Calculated properties

Task: estimate the r²SCAN+rVV10 result for the reaction O-AlMe2* + H2O → O-AlMe(OH)* + CH4 (co-reactant's ligand exchange; following O-H* + AlMe3 → O-AlMe2* + CH4; the grafted Al is bonded to one O and one OH of the surface) on hydroxylated monoclinic HfO$_{2}$(-111), with 2.3 terminal OH and 2.3 bridging OH per nm² (in-plane supercell area of 1.31 nm²) (remark: not checked against measurements).
Answer: adsorption energy E$_{ads}$ of the reactant (negative = exothermic) -1.44 eV, reaction energy with reactants and products at infinite separation -2.34 eV, E(adsorbed products before desorption) − E(separated reactants) -2.64 eV and ΔE for desorption of the volatile product 0.29 eV

Q: What does r²SCAN+rVV10//rev-vdW-DF2 give for CH adsorbed on Si-terminated tetragonal WSi2(112) precovered with 4.8 Cl per nm² (1.24 nm² cell) (remark: the same calculation in rev-vdW-DF2 missed its lab check on clean surfaces)?
A: The formation energy relative to CH$_{4}$(g) and H$_{2}$(g) is 0.92 eV.

Task: estimate the DFT (r2SCAN) result for a regular Si atom (as a self-trapping site) near the interface of SiO2 on Si(001) (model 3) (3.4 Å into the amorphous SiO2 from interface 2, at a site bonded to 4 O, Fermi level at the VBM of Si) (remark: one site in one model; not checked against measurements).
Answer: E$_{f}$(0) vs. as-built neutral site 0.00 eV

Q: What does DFT (r2SCAN) give for brittle cleavage along a (111) sheet of In solutes occupying Si lattice sites in cobalt disilicide [Fm-3m, No. 225] (CaF2-type structure, In areal density 2.05 nm⁻² or 1 per 4 in-plane primitive cells, neutral supercell, cut between layers spaced 1.53 Å, Si outermost on both faces)?
A: The tensile stress across the cleavage plane when rigidly opened by 0.25 Å is 23.6 GPa, the tensile stress across the cleavage plane when rigidly opened by 0.45 Å is 26.6 GPa, the tensile stress across the cleavage plane when rigidly opened by 0.65 Å is 24.5 GPa, the tensile stress across the cleavage plane when rigidly opened by 0.9 Å is 19.6 GPa, the tensile stress across the cleavage plane when rigidly opened by 1.4 Å is 8.46 GPa and the tensile stress across the cleavage plane when rigidly opened by 2.2 Å is 2.21 GPa.

Task: estimate the hybrid DFT (HSE06) result for oxygen interstitial close to the amorphous HfO$_{2}$/amorphous In$_{3}$GaZn$_{2}$O$_{8}$ interface (depth of 5.4 Å in amorphous In$_{3}$GaZn$_{2}$O$_{8}$ from interface 2, 2 O neighbor(s) in charge state +2, 2 In and 1 Zn neighbor(s) in charge state -2, E$_{F}$ = E$_{VBM}$ of a-In$_{3}$GaZn$_{2}$O$_{8}$, referenced to molecular O$_{2}$) (remark: one site in one model; its depth differs with its charge; not checked against measurements).
Answer: defect formation energy E$_{f}$ for q = +2 -0.43 eV and defect formation energy E$_{f}$ for q = +1 0.54 eV

Q: What does r²SCAN+rVV10 + harmonic transition-state theory on rescaled rev-vdW-DF2 geometries and vibrations give for O out-diffusion at the stepped Ru(10-15) surface (O coverage 4.9 atoms/nm² (5 per cell), most weakly bound atom moving from its most stable subsurface site (depth ≤ 2.15 Å) to its most stable surface site, the rest staying adsorbed) (remark: not checked against measurements)?
A: The lg(k/s⁻¹) at 200 °C is 12.1, the lg(k/s⁻¹) at 300 °C is 12.2 and the lg(k/s⁻¹) at 400 °C is 12.3.

Q: What does r²SCAN-D4/SMD//B3LYP-D4 with 12 explicit outer waters give for the ionization equilibrium [Ru(HSO$_{4}$)(H$_{2}$O)$_{5}$]⁺ ⇌ H⁺ + [Ru(SO$_{4}$)(H$_{2}$O)$_{5}$] in aqueous media (ligand, in any protonation state: sulfate) (remark: the same calculation in ωB97M-V/SMD missed its lab check; the method's mean absolute error on like measurements is 2.6 log units)?
A: The acid dissociation exponent at 25 °C is -1.9.

Task: estimate the rev-vdW-DF2 result for Al(CH3CH(CH2)CH3)2(iPr-amd) adsorbed on Al-terminated Ni2Al3(10-11) (iPr-amd: N,N'-diisopropylacetamidinate) (remark: this method missed its lab check on binding energies; some starts fell apart, so it may be short-lived).
Answer: ΔG of adsorption at 200 °C and a pressure of 10 Pa, harmonic adsorbate model 0.11 eV, ΔG of adsorption at 300 °C and a pressure of 10 Pa, harmonic adsorbate model 0.48 eV and ΔG of adsorption at 400 °C and a pressure of 10 Pa, harmonic adsorbate model 0.84 eV

Task: estimate the DFT (r2SCAN) result for an O atom (bonded to 1 In, 1 Ga and 1 Zn; 3.48 Å from the defect) at an O vacancy holding one H (charge -1; as H on metal; the missing O was bonded to 3 Ga; nearest metals Ga at 1.5 Å, Ga at 2.1 Å, Ga at 2.4 Å, Ga at 3.7 Å and Ga at 3.8 Å) in amorphous In-Ga-Zn-O (In:Ga:Zn = 1:4:1) (remark: not checked against measurements; a learned potential made the glass; metals trap two of the electrons, and in HSE06 such forms are almost never as stable as charge +1; without the cell's charged background, about 0.2 eV higher per unit of positive charge; with the core hole its sign may differ).
Answer: initial-state O 1s core-level binding energy shift relative to the O average in the defect-free film -1.17 eV and O 1s binding energy shift in the initial-state approximation, relative to the same atom without the defect -0.07 eV

Q: What does PBEsol at r²SCAN's lattice give for a hafnium substitutional on indium neighboring an oxygen self-interstitial (Hf$_\text{In}$–O$_\text{i}$) in c-indium oxide (charge -1, C1 symmetry, local vibrational mode: the 2nd highest of 5) (remark: its lab check passed, but had no case like this)?
A: The harmonic vibrational frequency (80-site supercell, single k-point) is 692 cm^-1.

Task: estimate the transition-state theory on RPBE with r²SCAN+rVV10's prefactor result for a lone Hf adatom at a step of Ir(100) whose edge runs along a close-packed row (remark: the same calculation in r2SCAN+rVV10 missed its lab check on barriers; the prefactor is assumed, and may be tenfold off).
Answer: per-path rate constant for interlayer exchange down the step at 25 °C 2.4e-12 s⁻¹, per-path rate constant for interlayer exchange down the step at 100 °C 1.5e-07 s⁻¹, per-path rate constant for interlayer exchange down the step at 250 °C 0.047 s⁻¹ and per-path rate constant for interlayer exchange down the step at 400 °C 52 s⁻¹

Task: estimate the r²SCAN+rVV10 with HSE06 band edges result for an interstitial lithium atom (Li$_\text{i}$) in Ge$_{4}$Se$_{3}$S [P-1, No. 2] (atomically ordered alloy) (remark: a lower state may be missing).
Answer: highest stable charge state 1 e and lower end of the stable charge-state range 0.00 e

Q: What does r²SCAN with semicore states give for an O atom (bonded to 1 Ga and 3 Zn at 1.87 to 2.14 Å) in amorphous Ga-Zn oxide (Ga:Zn = 1:5) (defect-free, quenched sample 5) (remark: such values missed their lab check; a learned potential made the glass)?
A: The ¹⁷O QCC (C_Q) is 2.31 MHz.

Q: What does r²SCAN with semicore states give for an In atom (bonded to 5 O at 2.09 to 2.21 Å) in non-crystalline In-Ga oxide of metal composition In:Ga = 1:1 (quenched, defect-free, sample ID 5) (remark: such values missed their lab check, which had only other elements; a learned potential made the glass)?
A: The nuclear quadrupole interaction constant C_Q(¹¹⁵In) is 102 MHz.

Task: estimate the HISS result for N on O's site with added H near the interface of amorphous Al2O3 on β-Ga2O3(-201) (1.1 Å into the β-Ga2O3 from interface 1) (remark: one site in one model; the passivant doesn't stay bonded at the defect; includes a wider rearrangement of the stack; not checked against measurements).
Answer: binding energy (positive if bound) relative to a free H atom (Fermi level at the VBM of β-Ga2O3) 6.69 eV

Task: estimate the DFT (r2SCAN) result for K_Ta substitutional defect in amorphous Ta$_{50}$N$_{32}$O$_{18}$ (site-averaged) (remark: not checked against measurements; a learned potential made the glass).
Answer: E$_{f}$ of the substitutional defect relative to bulk K and bulk Ta 3.10 eV

Q: What does HSE06 on r²SCAN geometries give for an In atom (bonded to 4 O; 3.63 Å from the defect) at an O vacancy (charge +2; the missing O was bonded to 1 In, 1 Ga and 2 Zn; nearest metals Zn at 2.6 Å, In at 2.6 Å, Ga at 2.7 Å, Zn at 2.8 Å and Ga at 3.2 Å) in amorphous In-Ga-Zn oxide (In:Ga:Zn = 1:1:4) (remark: such values missed their lab check, which had only other elements; a learned potential made the glass)?
A: The nuclear quadrupole interaction constant C_Q(¹¹⁵In) is 251 MHz.

Q: What does RPBE give for Pd diffusion along the symmetrical [1-10] tilt boundary (Σ = 3, (111) boundary plane) in face-centred cubic Cu (remark: the same calculation in r2SCAN missed its lab check)?
A: The relative stability of substitutional Pd (energy above the lowest-energy Pd state there) is 0.00 eV and the energy of the Pd_Cu–V_Cu pair relative to the most stable Pd state there is 0.98 eV.

Q: What does rev-vdW-DF2 on r²SCAN+rVV10 geometries give for one CO2 molecule in amorphous As$_{2}$Se$_{3}$ network (at one cell's bottleneck, in a ring of 9 As and 8 Se atoms, centred 2.72 Å from the nearest atom of the undisturbed glass, closest contact O to As 2.80 Å) (remark: not checked against measurements; a learned potential made the glass; a lower path may be missing)?
A: The gas permeation barrier, taken as the maximum insertion energy along the easiest path through the glass with respect to the free gas is 0.73 eV and the diffusion barrier (highest point on the lowest-barrier path through the glass, relative to the lowest-energy site) is 1.11 eV.

Task: estimate the r²SCAN+rVV10 result for a Zn monomer on Ti(0001) (remark: this method missed its lab check on barriers).
Answer: ΔE$_{hop}$, easy direction 0.043 eV

Task: estimate the DFT (r2SCAN) result for an excess Sb atom in non-crystalline Si$_{3}$N$_{4}$ (charge +1, Fermi level at the gap centre, ⟨lowest-energy site⟩ averaged over the simulation cells) (remark: not checked against measurements; a learned potential made the glass; the guest binds to a flaw of the glass in some cells).
Answer: solution energy referenced to the isolated Sb atom 0.76 eV

Task: estimate the DFT (r2SCAN) result for an added Ir atom in a-SiOCN (11% H) (charge +2, Fermi level at the gap centre, ⟨lowest-energy site⟩ averaged over the simulation cells) (remark: not checked against measurements; the glass is a bond-switching model).
Answer: solution energy referenced to bulk Ir 6.38 eV and solution energy referenced to the isolated Ir atom -0.73 eV

Task: estimate the DFT (r2SCAN) result for an O atom (bonded to 4 In and 1 Zn; to 3 In and 1 Zn without the defect; 3.10 Å from the defect) at an O vacancy (charge 0; the missing O was bonded to 3 In and 1 Zn; nearest metals In at 1.6 Å, Zn at 1.8 Å, In at 2.0 Å, In at 2.9 Å and In at 3.7 Å) in non-crystalline In-Zn oxide of metal composition In:Zn = 2:1 (remark: not checked against measurements; a learned potential made the glass; includes a lasting rearrangement of the glass; with the core hole its sign may differ).
Answer: initial-state O 1s core-level binding energy shift relative to the O average in the defect-free film 0.28 eV and O 1s binding energy shift in the initial-state approximation, relative to the same atom without the defect 0.40 eV

Task: estimate the LC-ωPBE-D3(BJ)/SMD//B3LYP-D4 result for the aqueous oxidation of the Si-Si bond of Si(OH)F-Si on an edge of a ten-atom cage cut from silicon and capped with H, as on a (100) face (a cluster model of silicon) by H2O2 with HCl (3 further explicit waters, etchant at 1 mol/L, its parts already together, multistep oxidation) (remark: this method missed its lab check).
Answer: reactant-complex free energy at 25 °C, referenced to the free reactants 13.6 kJ/mol, ΔG of the adduct intermediate with respect to the separate reactants at 25 °C 54.9 kJ/mol, relative free energy ΔG of transition state 2 (2 H transfers accompanying Si–O formation and rupture of Si–Si and O–O) at 25 °C with the separated reactants taken as zero 86.7 kJ/mol and ΔG of the product complex vs. separated reactants (25 °C) -509.4 kJ/mol

Q: What does hybrid DFT (HSE06) give for a substitutional gallium impurity neighboring a substitutional selenium impurity (Ga$_\text{Si}$–Se$_\text{Si}$) in silicon (most stable configuration of each charge state)?
A: The V$_{rel}$ (q = 0) is 7.3 Å^3, the rate of change of formation energy with (001) in-plane biaxial tensile strain at charge 0 is -56 meV/%, the dE_f/dε for uniaxial stress ∥ [110] (ε > 0 in tension, q = 0, min. over orientations) is -39 meV/% and the highest slope of formation energy vs. tensile strain among defect orientations, uniaxial stress along [110], charge 0 is -13 meV/%.

Task: estimate the binary-encounter-Bethe (BEB) theory on G0W0 levels//ωB97X-D3(BJ) result for gaseous Si2Cl6 (name: hexachlorodisilane (HCDS)) (remark: not checked against measurements).
Answer: electron kinetic energy at the ionisation cross-section peak (E$_{peak}$) 68 eV

Task: estimate the r²SCAN-D4//ωB97X-D3(BJ) result for the gas-phase dissociative ionization e⁻ + AsMe2(tBu) → AsMe(tBu)⁺ + CH3 + 2 e⁻ (remark: not checked against measurements).
Answer: thermodynamic threshold (T = 0 K) 9.86 eV

Q: What does DFT (r2SCAN) give for a silver substitutional on silicon (Ag$_\text{Si}$) in 3C-silicon carbide [F-43m, No. 216] (most stable configuration of each charge state) (remark: not checked against measurements)?
A: The V$_{rel}$ (q = 0) is 8.6 Å^3, the rate of change of formation energy with (001) in-plane biaxial tensile strain at charge 0 is -165 meV/% and the dE_f/dε (uniaxial stress ∥ [110], tensile ε > 0, q = 0) is -88 meV/%.

Task: estimate the r²SCAN on HSE06 geometries result for a germanium substitutional on zirconium neighboring a germanium substitutional on zirconium (Ge$_\text{Zr}$–Ge$_\text{Zr}$) in m-zirconia (charge +1, spin 1/2, about Ci symmetry, nucleus: Ge with 5 O at 1.82 to 1.96 Å, part of the defect, 1.85 Å from the atom with the most spin, mean of 2 alike) (remark: the isotropic part lacks core polarization).
Answer: isotropic ⁷³Ge hyperfine constant 12.2 MHz and b(⁷³Ge) (hyperfine tensor with A∥ = a + 2b) 0.27 MHz

Task: estimate the r²SCAN-D4//ωB97X-D3(BJ) result for the gas-phase protolysis WO(OH)3F + H2O → WO(OH)4 + HF (remark: the same calculation in ωB97M-V missed its lab check on transition metals' reaction enthalpies).
Answer: 298 K reaction enthalpy 50.0 kJ/mol

Task: estimate the hybrid DFT (HSE06) result for a rhenium substitutional on gallium (Re$_\text{Ga}$) in IGZO [P2/m, No. 10] (Ga and Zn ordered in rows, charge +2, spin 1, about Cs symmetry, nucleus: Zn with 4 O at 1.93 to 2.07 Å, 3.29 Å from the atom with the most spin, mean of 2 alike) (remark: the isotropic part lacks core polarization).
Answer: isotropic hyperfine coupling constant of ⁶⁷Zn 5.24 MHz and axial hyperfine parameter b(⁶⁷Zn) (where A∥ = a + 2b) 0.25 MHz

Q: What does RPBE on r²SCAN geometries give for an extra Mg atom in amorphous Ti35Al15N50 (relaxed from the largest voids, mean over sites) (remark: the same calculation in r2SCAN missed its lab check; a learned potential made the glass; single hops understate the barrier to diffusion)?
A: The energy barrier of the most facile single hop is 1.43 eV.